| Formula | System | Theory | Remark | E_B(F 1s) (adsorbate-free surface E_vac = 0, calibrated to one experimental line) [eV] |
|---|---|---|---|---|
| pristine (001) facet of m-HfO2 | F atom (bonded to S; one of 5 alike) of intact adsorbed SF6, 0.95 nm⁻² coverage | r2SCAN ΔSCF on r2SCAN+rVV10 geometries | its lab check passed, but had no case like this; the surface is metastable, as it has a lower form; less sure, as electrons probably drifted into a level that the hole pulls down | 694.54 |